A Zn atom (bonded to 4 O; 3.34 Å from the defect) at interstitial H (charge -1; as H on metal; nearest metals Zn at 1.7 Å, Ga at 1.8 Å, Ga at 3.0 Å, Zn at 3.3 Å and Ga at 3.3 Å) in amorphous InGaZnO₄ generated with a cooling rate of 3 K/ps was studied in HSE06 on r²SCAN geometries (remark: such values missed their lab check; a learned potential made the glass; usually not the lowest form at this charge; includes a lasting rearrangement of the glass), where its electric quadrupole interaction constant C_Q(⁶⁷Zn) equals 23.6 MHz.